Relaxed structures from a DFT study of the C11b MoSi2(110) / 7 atomic planes of N-terminated rock-salt TaN(111) / C11b MoSi2(110) junction

They can include metastable forms and reference structures, such as a clean host or a free molecule. Learned potentials proposed many of the starting structures, and made any amorphous part.

The stack (Mo30N28Si60Ta21), relaxed in r2SCAN under constraints:
139
Lattice="7.9539 0 0 -3.977 6.9025 0 0 0 43" pbc="T T F"
Si -0.377 2.071 5.446
Si 2.233 2.071 5.446
Mo 4.905 2.071 5.446
Si -1.744 4.372 5.446
Mo 0.928 4.372 5.446
Si 3.6 4.372 5.446
Mo -3.049 6.672 5.446
Si -0.377 6.672 5.446
Si 2.233 6.672 5.446
Mo 0.928 2.071 7.697
Si 3.6 2.071 7.697
Si 6.21 2.071 7.697
Si -0.377 4.372 7.697
Si 2.233 4.372 7.697
Mo 4.905 4.372 7.697
Si -1.744 6.672 7.697
Mo 0.928 6.672 7.697
Si 3.6 6.672 7.697
Si -0.382 2.073 9.946
Si 2.239 2.075 9.947
Mo 4.905 2.07 9.94
Si -1.734 4.37 9.949
Mo 0.927 4.371 9.938
Mo -3.048 6.671 9.94
Si -0.385 6.669 9.943
Si 2.24 6.67 9.947
Si 3.592 4.37 9.957
Mo 0.928 2.083 12.167
Si 3.591 2.061 12.208
Si 6.217 2.075 12.203
Si -0.375 4.373 12.236
Si 2.23 4.37 12.248
Mo 4.897 4.376 12.189
Si -1.752 6.669 12.212
Mo 0.939 6.654 12.169
Si 3.605 6.673 12.219
Mo 4.903 2.033 14.333
Si 2.226 2.045 14.441
Si -0.377 2.106 14.425
Si 3.655 4.243 14.427
Mo 0.92 4.377 14.448
Mo -3.05 6.715 14.381
Si -0.412 6.709 14.368
Si 2.24 6.776 14.371
Si -1.725 4.325 14.451
Ta 2.913 5.436 16.511
N 1.05 4.984 17.041
N 7.466 0.246 17.272
N 4.599 1.101 17.346
N 3.999 4.074 17.342
N -1.684 6.048 17.373
N 1.773 2.094 17.46
N -1.068 3.085 17.499
Ta 0.07 6.349 18.203
Ta 1.163 0.385 18.333
Ta 0.676 3.452 18.272
Ta 6.294 1.432 18.39
Ta 3.53 2.542 18.471
Ta -2.325 4.361 18.569
N 2.909 0.743 19.674
N -0.433 4.756 19.685
N 4.571 5.789 19.723
N 1.682 6.701 19.683
N 0.063 1.744 19.81
N 5.136 2.562 19.828
N 2.249 3.607 19.874
Ta 4.092 4.099 20.933
Ta -1.151 3.16 20.963
Ta 3.328 6.839 21.029
Ta 1.243 5.132 21.094
Ta -1.63 6.023 21.096
Ta 4.506 0.879 21.177
Ta 1.794 1.883 21.156
N 6.321 1.451 22.261
N 3.459 2.433 22.327
N 0.579 3.304 22.319
N 1.072 0.329 22.411
N -2.238 4.263 22.415
N 2.918 5.207 22.376
N 0.096 6.175 22.52
Ta 2.929 0.677 23.641
Ta 4.555 5.602 23.721
Ta -0.055 1.599 23.806
Ta 5.031 2.495 23.769
Ta 2.276 3.651 23.76
Ta -0.527 4.665 23.807
N 1.682 1.984 24.624
N -1.125 2.93 24.736
N 4.006 3.96 24.711
N -1.688 5.889 24.729
N 3.486 6.873 24.819
N 1.15 4.849 24.855
N 4.397 1.064 25.072
Ta 1.703 6.597 25.598
Mo 3.8 0.944 27.637
Si 2.479 3.145 27.643
Si -1.522 5.473 27.621
Si 1.127 0.928 27.665
Si 6.48 0.947 27.712
Mo -0.236 3.161 27.743
Si 5.091 3.232 27.697
Si 1.089 5.317 27.676
Mo 3.779 5.464 27.694
Si 2.473 0.881 29.849
Si 5.067 0.882 29.844
Mo -0.212 0.869 29.911
Si -1.517 3.185 29.886
Si 1.105 3.169 29.872
Mo 3.765 3.179 29.919
Si -2.875 5.485 29.857
Mo -0.198 5.494 29.891
Si 2.47 5.479 29.856
Si 1.111 0.879 32.137
Mo 3.771 0.879 32.144
Si 6.436 0.881 32.13
Mo -0.205 3.184 32.141
Si 2.46 3.182 32.137
Si 5.08 3.181 32.137
Si -1.518 5.484 32.133
Si 1.105 5.485 32.127
Mo 3.773 5.482 32.143
Mo -0.205 0.883 34.385
Si 2.467 0.883 34.385
Si 5.077 0.883 34.385
Si -1.51 3.183 34.385
Si 1.1 3.183 34.385
Mo 3.772 3.183 34.385
Si -2.877 5.484 34.385
Mo -0.205 5.484 34.385
Si 2.467 5.484 34.385
Si 1.1 0.883 36.637
Mo 3.772 0.883 36.637
Si 6.443 0.883 36.637
Mo -0.205 3.183 36.637
Si 2.467 3.183 36.637
Si 5.077 3.183 36.637
Si -1.51 5.484 36.637
Si 1.1 5.484 36.637
Mo 3.772 5.484 36.637

The stack (Mo30N28Si60Ta21), relaxed in r2SCAN under constraints:
139
Lattice="7.9539 0 0 -3.977 6.9025 0 0 0 43" pbc="T T F"
Si -0.418 1.15 5.343
Mo 2.254 1.15 5.343
Si 4.926 1.15 5.343
Mo -1.723 3.451 5.343
Si 0.949 3.451 5.343
Si 3.559 3.451 5.343
Si -3.028 5.752 5.343
Si -0.418 5.752 5.343
Mo 2.254 5.752 5.343
Si 0.949 1.15 7.594
Si 3.559 1.15 7.594
Mo 6.231 1.15 7.594
Si -0.418 3.451 7.594
Mo 2.254 3.451 7.594
Si 4.926 3.451 7.594
Mo -1.723 5.752 7.594
Si 0.949 5.752 7.594
Si 3.559 5.752 7.594
Mo 2.255 1.144 9.836
Si 4.916 1.151 9.849
Si 0.942 3.45 9.845
Mo -1.723 3.456 9.835
Si 3.57 3.452 9.844
Si -3.037 5.752 9.847
Si -0.416 5.754 9.85
Mo 2.255 5.753 9.827
Si -0.407 1.149 9.852
Mo 2.262 3.443 12.045
Si 0.954 1.149 12.143
Mo 6.241 1.137 12.067
Si 3.556 1.154 12.135
Si 4.917 3.444 12.117
Si -0.413 3.451 12.108
Mo -1.735 5.761 12.102
Si 0.947 5.755 12.073
Si 3.569 5.753 12.116
Mo -1.723 3.473 14.239
Mo 2.242 5.735 14.228
Mo 2.239 1.163 14.319
Si 4.951 1.168 14.327
Si -0.429 1.274 14.328
Si 3.532 3.433 14.34
Si 0.978 3.466 14.304
Si -0.367 5.749 14.277
Si -3.067 5.664 14.423
Ta -1.497 5.63 16.632
Ta 3.491 6.747 16.563
N 4.665 5.383 17.413
N 3.039 0.428 17.473
N -0.449 4.274 17.501
N 1.833 6.252 17.499
N 0.118 1.422 17.588
N 5.229 2.381 17.65
N 2.43 3.339 17.713
Ta 4.815 0.691 18.543
Ta 1.825 1.539 18.499
Ta 4.141 3.826 18.477
Ta 1.141 4.606 18.635
Ta -0.979 2.715 18.78
N 3.571 2.038 19.906
N 1.28 0.19 20.033
N 6.295 1.033 20.045
N 0.839 2.997 19.972
N -2.184 3.933 19.985
N 3.056 4.926 20.02
N 0.265 6.04 19.994
Ta -0.45 4.377 21.146
Ta -3.015 5.439 21.088
Ta 0.013 1.511 21.195
Ta 3.016 0.397 21.261
Ta 2.037 6.161 21.315
Ta 5.079 2.239 21.431
Ta 2.517 3.282 21.37
N 4.76 0.585 22.478
N 1.784 1.633 22.516
N -1.003 2.755 22.506
N 4.237 3.741 22.55
N 1.229 4.67 22.541
N 3.704 6.62 22.459
N -1.512 5.635 22.599
Ta 3.024 4.937 23.767
Ta 0.894 3.066 23.883
Ta 1.2 0.083 23.953
Ta 0.169 6.139 23.978
Ta -2.111 3.818 24.078
N -0.386 4.344 24.81
N 4.783 5.294 24.896
N 1.923 6.273 24.888
N 2.973 0.373 24.982
N 0.224 1.42 24.968
N 5.294 2.292 25.149
N 2.448 3.399 25.069
Ta 6.49 0.914 25.873
Ta 3.473 2.013 25.969
Si 2.634 0.786 28.123
Si 0.043 0.886 28.179
Si -1.362 3.238 28.202
Mo 1.326 3.251 28.217
Si 3.999 3.29 28.215
Si 0.008 5.485 28.21
Si 2.589 5.537 28.192
Mo 5.282 0.896 28.299
Mo -2.678 5.489 28.281
Mo 1.32 0.919 30.429
Si 3.959 0.905 30.431
Si 6.618 0.905 30.416
Si 0.011 3.212 30.393
Si 2.615 3.215 30.39
Si -1.358 5.499 30.416
Si 3.977 5.509 30.419
Mo 5.284 3.202 30.455
Mo 1.314 5.506 30.475
Si 0.001 0.908 32.676
Si 2.624 0.908 32.679
Mo 5.289 0.909 32.703
Si -1.351 3.203 32.678
Mo 1.31 3.202 32.691
Si 3.975 3.205 32.676
Mo -2.666 5.512 32.691
Si -0.001 5.51 32.681
Si 2.623 5.511 32.682
Mo 1.312 0.907 34.933
Si 3.984 0.907 34.933
Si 6.594 0.907 34.933
Si 0.007 3.208 34.933
Si 2.617 3.208 34.933
Mo 5.289 3.208 34.933
Si -1.36 5.509 34.933
Mo 1.312 5.509 34.933
Si 3.984 5.509 34.933
Si 0.007 0.907 37.185
Si 2.617 0.907 37.185
Mo 5.289 0.907 37.185
Si -1.36 3.208 37.185
Mo 1.312 3.208 37.185
Si 3.984 3.208 37.185
Mo -2.665 5.509 37.185
Si 0.007 5.509 37.185
Si 2.617 5.509 37.185

The stack (Mo30N28Si60Ta21), relaxed in r2SCAN under constraints:
139
Lattice="7.9539 0 0 -3.977 6.9025 0 0 0 43" pbc="T T F"
Si -0.949 1.841 5.168
Mo 1.723 1.841 5.168
Si 4.395 1.841 5.168
Mo -2.254 4.141 5.168
Si 0.418 4.141 5.168
Si 3.028 4.141 5.168
Si -3.559 6.442 5.168
Si -0.949 6.442 5.168
Mo 1.723 6.442 5.168
Si 0.418 1.841 7.419
Si 3.028 1.841 7.419
Mo 5.7 1.841 7.419
Si -0.949 4.141 7.419
Mo 1.723 4.141 7.419
Si 4.395 4.141 7.419
Mo -2.254 6.442 7.419
Si 0.418 6.442 7.419
Si 3.028 6.442 7.419
Si -0.939 1.84 9.66
Mo 1.72 1.837 9.655
Si 4.393 1.845 9.662
Mo -2.256 4.145 9.655
Si 0.416 4.143 9.686
Si 3.033 4.145 9.681
Si -3.567 6.439 9.678
Si -0.948 6.44 9.679
Mo 1.722 6.443 9.66
Si 3.043 1.843 11.891
Mo 5.706 1.846 11.876
Si 0.406 1.86 11.923
Si -0.943 4.147 11.94
Si 4.37 4.149 11.941
Mo 1.73 4.157 11.918
Mo -2.263 6.439 11.93
Si 0.432 6.43 11.931
Si 3.031 6.443 11.971
Si 4.409 1.75 14.031
Mo 1.762 1.852 14.053
Mo -2.26 4.138 14.104
Si -0.938 6.443 14.148
Mo 1.734 6.442 14.116
Si -0.97 1.872 14.155
Si 0.352 4.135 14.231
Si -3.559 6.632 14.231
Si 3.041 4.075 14.27
Ta 3.684 5.514 16.437
Ta 4.383 2.495 16.486
Ta 1.485 3.613 16.546
Ta 1.845 0.595 16.577
Ta -1.312 4.562 16.639
N -0.776 6.31 17.318
N 2.607 2.207 17.35
N -0.226 3.17 17.442
N 4.873 4.218 17.37
N 1.96 5.314 17.415
N 0.172 0.256 17.525
N 5.373 1.307 17.632
Ta -0.825 1.598 18.594
Ta 0.887 6.449 18.594
N 6.446 0.035 19.926
N 3.737 0.893 20.011
N 0.717 1.949 20.036
N 3.045 3.897 19.983
N 0.239 4.92 19.99
N -2.642 5.908 20.036
N 6.032 2.799 20.074
Ta 4.821 4.17 20.746
Ta 2.502 2.233 20.835
Ta -0.929 6.203 21.04
Ta 1.956 5.267 21.139
Ta 0.187 0.214 21.236
Ta -0.272 3.296 21.377
Ta 5.336 1.294 21.528
N 4.126 2.669 22.214
N 0.829 6.471 22.23
N 1.936 0.475 22.298
N -0.847 1.588 22.305
N 1.504 3.479 22.309
N -1.501 4.598 22.278
N 3.75 5.427 22.377
Ta 3.08 3.858 23.605
Ta -2.293 5.86 23.763
N 4.839 4.246 24.649
N 2.775 2.224 24.844
N 0.459 0.185 24.887
N 1.999 5.068 24.874
N -0.798 6.134 24.972
N 5.46 1.214 25.056
N -0.266 3.264 25.162
Ta 1.027 1.871 25.605
Ta 2.673 6.718 25.646
Ta 5.844 3.027 25.728
Ta 3.697 0.871 25.994
Ta 0.369 4.936 26.002
Si -0.672 1.578 27.972
Si 4.656 1.792 28.212
Si 3.289 3.979 28.216
Si -3.307 6.192 28.215
Si -0.752 6.222 28.181
Mo 1.978 6.203 28.249
Mo 1.966 1.638 28.263
Si 0.671 3.857 28.347
Mo -1.974 3.96 28.322
Si 0.657 1.629 30.438
Si 3.305 1.647 30.447
Mo 5.96 1.635 30.445
Si 0.667 6.251 30.428
Si 3.302 6.251 30.447
Si -0.685 3.939 30.478
Mo 1.982 3.942 30.494
Si 4.639 3.965 30.465
Mo -1.98 6.266 30.49
Si -0.682 1.642 32.708
Mo 1.986 1.647 32.728
Si 4.659 1.641 32.693
Mo -1.991 3.941 32.727
Si 0.679 3.944 32.71
Si 3.301 3.943 32.728
Si -3.301 6.249 32.711
Mo 1.989 6.247 32.726
Si -0.678 6.25 32.705
Si 0.683 1.645 34.965
Si 3.293 1.645 34.965
Mo 5.965 1.645 34.965
Si -0.683 3.945 34.965
Mo 1.988 3.945 34.965
Si 4.66 3.945 34.965
Mo -1.988 6.246 34.965
Si 0.683 6.246 34.965
Si 3.293 6.246 34.965
Si -0.683 1.645 37.216
Mo 1.988 1.645 37.216
Si 4.66 1.645 37.216
Mo -1.988 3.945 37.216
Si 0.683 3.945 37.216
Si 3.293 3.945 37.216
Si -3.293 6.246 37.216
Si -0.683 6.246 37.216
Mo 1.988 6.246 37.216

The stack (Mo30N28Si60Ta21), relaxed in r2SCAN under constraints:
139
Lattice="7.9539 0 0 -3.977 6.9025 0 0 0 43" pbc="T T F"
Si 1.371 0.805 5.059
Mo 4.043 0.805 5.059
Si 6.715 0.805 5.059
Mo 0.066 3.106 5.059
Si 2.738 3.106 5.059
Si 5.348 3.106 5.059
Si -1.239 5.407 5.059
Si 1.371 5.407 5.059
Mo 4.043 5.407 5.059
Mo 0.066 0.805 7.311
Si 2.738 0.805 7.311
Si 5.348 0.805 7.311
Si -1.239 3.106 7.311
Si 1.371 3.106 7.311
Mo 4.043 3.106 7.311
Si -2.606 5.407 7.311
Mo 0.066 5.407 7.311
Si 2.738 5.407 7.311
Mo 4.042 0.806 9.549
Si 1.372 0.802 9.562
Si 6.712 0.804 9.559
Mo 0.068 3.106 9.552
Si 2.737 3.109 9.565
Si 5.352 3.109 9.561
Si -1.246 5.407 9.57
Si 1.378 5.407 9.569
Mo 4.041 5.407 9.554
Mo 0.064 0.798 11.799
Si 2.725 0.803 11.797
Si 5.362 0.799 11.798
Si -1.247 3.113 11.805
Si 1.384 3.108 11.808
Mo 4.049 3.105 11.798
Mo 0.062 5.412 11.811
Si -2.622 5.407 11.865
Si 2.752 5.408 11.863
Mo 4.053 0.817 13.957
Si 6.659 0.791 14.048
Si 1.31 0.895 14.044
Mo 0.062 3.088 13.969
Si 1.389 5.274 14.046
Si 2.801 3.056 14.056
Si 5.437 3.114 14.054
Mo 4.037 5.403 14.091
Si -1.275 5.488 14.054
Ta 2.351 0.294 16.333
Ta 1.328 6.484 16.329
Ta 4.465 2.512 16.401
Ta 1.76 3.628 16.449
Ta -1.216 4.321 16.444
Ta -0.33 1.376 16.479
N 5.806 1.273 17.183
N 2.731 2.076 17.161
N -0.387 5.952 17.173
N 0.075 3.111 17.312
N 0.718 0.049 17.415
N 5.086 4.08 17.414
N 2.356 5.185 17.431
Ta 3.999 5.413 18.65
N 4.036 0.757 19.796
N 6.254 2.794 19.906
N 3.495 3.85 19.918
N 1.18 1.618 20.001
N 0.714 4.756 19.97
N -2.339 5.674 19.985
N 3.046 6.614 20.001
Ta 5.76 1.098 20.66
Ta 0.085 3.07 20.73
Ta -0.519 6.038 20.713
Ta 2.847 2.141 20.782
Ta 5.181 4.028 21.234
Ta 2.276 5.023 21.387
Ta 0.637 0.142 21.479
N 1.783 3.31 22.043
N 1.098 6.452 22.107
N 2.5 0.447 22.151
N -0.564 1.529 22.169
N 4.675 2.293 22.155
N -1.046 4.247 22.178
N 4.051 5.332 22.268
Ta 4.045 0.661 23.5
Ta -1.304 2.783 23.646
N 5.793 1.163 24.481
N 0.747 0.139 24.619
N 3.065 2.06 24.589
N 5.398 4.071 24.738
N -0.281 5.99 24.771
N 2.498 5.114 24.894
N 0.062 2.987 25.029
Ta 6.963 0.015 25.497
Ta 3.691 3.656 25.541
Ta -2.052 5.793 25.58
Ta 1.509 1.74 25.706
Ta 0.794 4.663 25.807
Si 0.961 0.335 27.88
Si 2.365 2.839 27.862
Mo 3.639 0.412 27.988
Si 6.282 0.481 27.96
Mo -0.297 2.697 28.019
Si 4.957 2.704 27.977
Si -1.571 4.893 28.001
Mo 3.679 5.013 28.038
Si 1.036 5.112 28.229
Si 2.35 0.425 30.146
Si 4.948 0.431 30.197
Mo 7.638 0.422 30.211
Si 0.992 2.71 30.174
Mo 3.649 2.725 30.212
Si 6.332 2.714 30.204
Si 4.978 5.019 30.203
Mo -0.333 5.023 30.259
Si 2.378 5.027 30.27
Si 0.995 0.423 32.453
Mo 3.655 0.42 32.471
Si 6.328 0.422 32.457
Mo -0.32 2.721 32.47
Si 2.346 2.713 32.462
Si 4.962 2.717 32.454
Si -1.636 5.026 32.482
Si 0.989 5.019 32.481
Mo 3.662 5.021 32.481
Si 2.352 0.419 34.716
Si 4.962 0.419 34.716
Mo 7.634 0.419 34.716
Si 0.985 2.72 34.716
Mo 3.657 2.72 34.716
Si 6.329 2.72 34.716
Mo -0.32 5.021 34.716
Si 2.352 5.021 34.716
Si 4.962 5.021 34.716
Si 0.985 0.419 36.968
Mo 3.657 0.419 36.968
Si 6.329 0.419 36.968
Mo -0.32 2.72 36.968
Si 2.352 2.72 36.968
Si 4.962 2.72 36.968
Si -1.625 5.021 36.968
Si 0.985 5.021 36.968
Mo 3.657 5.021 36.968

The stack (Mo30N28Si60Ta21), relaxed in r2SCAN under constraints:
139
Lattice="7.9539 0 0 -3.977 6.9025 0 0 0 43" pbc="T T F"
Si 1.305 0 5.739
Mo 3.977 0 5.739
Si 6.649 0 5.739
Mo 0 2.301 5.739
Si 2.672 2.301 5.739
Si 5.282 2.301 5.739
Si -1.305 4.602 5.739
Si 1.305 4.602 5.739
Mo 3.977 4.602 5.739
Mo 0 0 7.991
Si 2.672 0 7.991
Si 5.282 0 7.991
Si -1.305 2.301 7.991
Si 1.305 2.301 7.991
Mo 3.977 2.301 7.991
Mo 0 4.602 7.991
Si 2.672 4.602 7.991
Si 5.282 4.602 7.991
Si 1.316 0.003 10.237
Si 6.636 0.001 10.228
Mo 0.003 2.299 10.241
Si -1.314 4.597 10.238
Si 1.315 4.595 10.247
Mo 3.977 4.615 10.223
Mo -0.002 6.893 10.218
Si 2.675 2.306 10.265
Si 5.281 2.306 10.272
Mo 3.993 2.307 12.444
Si 2.709 0.034 12.493
Si 5.234 0.025 12.48
Si -1.316 2.296 12.546
Mo 0.003 4.604 12.463
Si 2.678 4.574 12.521
Si 5.297 4.575 12.501
Mo 3.968 6.893 12.451
Si 1.332 2.302 12.552
Si 6.534 0.009 14.534
Si -2.603 6.891 14.522
Si -1.295 4.521 14.701
Si 1.232 4.671 14.665
Mo 4.074 4.674 14.685
Mo 0.056 2.201 14.758
Mo -0.069 6.883 14.779
Si 5.216 2.307 15.24
Si 2.567 2.755 15.409
Ta 3.768 6.694 16.722
N 0.275 1.712 16.919
N 4.73 4.982 16.938
N 3.136 0.296 17.111
N 5.346 2.245 17.085
N 2.514 3.164 17.184
N 1.951 6.228 17.254
N -0.321 4.343 17.361
Ta 1.787 1.453 18.211
Ta 1.44 4.603 18.236
Ta -1.711 5.602 18.15
Ta 4.798 0.622 18.325
Ta -0.963 2.678 18.257
Ta 4.217 3.592 18.373
N 6.537 0.989 19.52
N 3.571 1.909 19.521
N 0.851 2.913 19.572
N 3.036 4.897 19.63
N 0.24 5.869 19.585
N -1.946 3.948 19.668
N -2.482 6.864 19.708
Ta 4.758 5.2 20.827
Ta 0.226 1.256 20.872
Ta 5.351 2.225 20.928
Ta 2.594 3.207 20.935
Ta 2.016 6.336 20.905
Ta 3.22 0.327 20.988
Ta -0.2 4.251 20.982
N 1.924 1.466 22.244
N -0.897 2.412 22.209
N -1.582 5.677 22.205
N 4.173 3.675 22.28
N 1.679 4.696 22.262
N 5.069 0.665 22.408
N 3.697 6.558 22.414
Ta 0.86 3.018 23.262
Ta -1.92 3.86 23.288
Ta 0.211 5.846 23.334
Ta 3.698 1.908 23.428
Ta 3.107 4.967 23.911
Ta -2.666 6.823 23.909
Ta 6.575 0.829 24.098
N -0.319 4.232 24.526
N 3.089 0.292 24.626
N 0.434 1.611 24.613
N 5.412 2.289 24.631
N 2.561 3.222 24.634
N 4.995 4.913 24.655
N 1.597 6.024 24.907
Si -0.399 4.299 26.348
Si 0.824 2.015 26.399
Si 4.936 4.517 26.46
Mo 2.256 4.334 26.585
Si 0.923 6.673 26.558
Si 3.654 6.725 26.629
Mo 6.107 2.087 26.694
Mo -1.647 6.783 26.692
Si 3.574 2.141 26.85
Si -0.421 2.133 28.828
Si 0.923 4.408 28.808
Si 3.537 4.429 28.804
Mo 2.246 6.707 28.844
Mo 2.227 2.125 28.914
Si 4.932 2.119 28.913
Mo -1.739 4.432 28.873
Si -3.035 6.735 28.865
Si -0.42 6.694 28.879
Si 0.923 2.124 31.118
Si 3.537 2.123 31.101
Mo 6.219 2.109 31.122
Si -0.432 4.421 31.083
Mo 2.238 4.427 31.119
Si 4.912 4.42 31.084
Mo -1.738 6.724 31.127
Si 0.934 6.717 31.103
Si 3.546 6.714 31.093
Si -0.433 2.119 33.358
Mo 2.239 2.119 33.358
Si 4.911 2.119 33.358
Mo -1.738 4.42 33.358
Si 0.934 4.42 33.358
Si 3.544 4.42 33.358
Si -3.043 6.721 33.358
Si -0.433 6.721 33.358
Mo 2.239 6.721 33.358
Si 0.934 2.119 35.609
Si 3.544 2.119 35.609
Mo 6.216 2.119 35.609
Si -0.433 4.42 35.609
Mo 2.239 4.42 35.609
Si 4.911 4.42 35.609
Mo -1.738 6.721 35.609
Si 0.934 6.721 35.609
Si 3.544 6.721 35.609

The stack (Mo30N28Si60Ta21), relaxed in r2SCAN under constraints:
139
Lattice="7.9539 0 0 -3.977 6.9025 0 0 0 43" pbc="T T F"
Si 1.305 0 6.5
Mo 3.977 0 6.5
Si 6.649 0 6.5
Mo 0 2.301 6.5
Si 2.672 2.301 6.5
Si 5.282 2.301 6.5
Si -1.305 4.602 6.5
Si 1.305 4.602 6.5
Mo 3.977 4.602 6.5
Mo 0 0 8.752
Si 2.672 0 8.752
Si 5.282 0 8.752
Si -1.305 2.301 8.752
Si 1.305 2.301 8.752
Mo 3.977 2.301 8.752
Mo 0 4.602 8.752
Si 2.672 4.602 8.752
Si 5.282 4.602 8.752
Si 1.304 0.005 11.007
Si 6.646 0.007 11.016
Mo 0.001 2.295 10.991
Si 2.671 2.3 11.026
Si 5.281 2.302 11.026
Si -1.299 4.598 11.009
Si 1.316 4.598 10.991
Mo 3.973 4.612 10.988
Mo 0 6.9 10.982
Si 2.659 0.028 13.23
Mo 3.977 2.29 13.236
Mo 0.012 4.596 13.196
Si 5.261 4.602 13.197
Si 1.296 6.89 13.244
Mo -0.008 0.015 13.265
Si -1.298 2.292 13.305
Si 1.316 2.313 13.302
Si 2.659 4.589 13.281
Si -1.335 4.58 15.26
Mo 4.086 4.635 15.416
Mo -0.092 6.841 15.417
Mo -0.017 2.388 15.524
Si 2.561 6.9 15.482
Si 1.315 0.049 15.551
Si 5.256 2.204 15.65
Si 1.414 4.707 15.709
Si 2.638 2.422 15.762
N 0.642 0.699 17.202
N 5.198 1.81 17.455
N -0.323 3.5 17.476
N 4.782 4.433 17.479
N 1.806 5.11 17.497
N -0.85 6.431 17.484
N 2.558 2.49 17.583
Ta 3.619 5.894 18.011
Ta -0.868 1.755 18.198
Ta 0.929 6.801 18.201
Ta -1.459 4.814 18.683
Ta 2.027 0.876 18.775
Ta 4.159 2.862 18.822
Ta 1.379 3.704 18.848
N 6.496 0.165 19.696
N -2.83 6.057 19.702
N 0.559 2.025 19.846
N 6.019 3.048 19.831
N 3.82 1.047 19.905
N 3.136 4.309 19.9
N 0.315 5.257 19.865
Ta 2.437 2.471 21.127
Ta -0.981 6.395 21.121
Ta 0.223 0.385 21.205
Ta -0.353 3.515 21.174
Ta 4.841 4.498 21.183
Ta 2.013 5.465 21.237
Ta 5.435 1.521 21.283
N 4.184 2.774 22.439
N 0.744 6.76 22.402
N 1.999 0.853 22.526
N -0.796 1.824 22.479
N 1.389 3.809 22.539
N -1.331 4.812 22.588
N 3.656 5.733 22.591
Ta 5.975 3.127 23.737
Ta -2.559 6.1 23.784
Ta 0.8 2.12 23.875
Ta 3.203 4.043 23.852
Ta 0.451 5.269 23.899
Ta 3.949 1.121 23.958
N 2.561 2.379 24.749
N 0.289 0.494 24.857
N -0.276 3.557 24.926
N 4.846 4.476 25.025
N -0.896 6.424 25
N 5.463 1.739 25.172
N 1.965 5.011 25.19
Ta 6.425 0.028 25.387
Si -0.327 3.966 26.701
Si 4.977 4.415 26.869
Mo -1.669 6.743 27.33
Mo 6.119 2.048 27.424
Si 1.007 2.05 27.445
Si 3.535 2.202 27.409
Mo 2.182 4.52 27.352
Si 0.865 6.734 27.589
Si 3.659 6.712 27.576
Si -0.439 2.148 29.59
Mo 2.237 2.118 29.647
Si 4.897 2.147 29.609
Si 0.908 4.42 29.558
Si 3.555 4.425 29.565
Si -2.995 6.697 29.63
Si -0.47 6.687 29.617
Mo -1.753 4.415 29.668
Mo 2.249 6.731 29.66
Si -0.436 4.416 31.846
Si 4.912 4.416 31.838
Si 0.924 2.127 31.864
Si 3.553 2.125 31.872
Mo 6.216 2.107 31.887
Mo 2.236 4.424 31.869
Mo -1.735 6.732 31.892
Si 0.923 6.719 31.873
Si 3.557 6.721 31.883
Si -0.433 2.12 34.12
Mo 2.239 2.12 34.12
Si 4.911 2.12 34.12
Mo -1.738 4.421 34.12
Si 0.934 4.421 34.12
Si 3.544 4.421 34.12
Si -3.043 6.722 34.12
Si -0.433 6.722 34.12
Mo 2.239 6.722 34.12
Si 0.934 2.12 36.371
Si 3.544 2.12 36.371
Mo 6.216 2.12 36.371
Si -0.433 4.421 36.371
Mo 2.239 4.421 36.371
Si 4.911 4.421 36.371
Mo -1.738 6.722 36.371
Si 0.934 6.722 36.371
Si 3.544 6.722 36.371
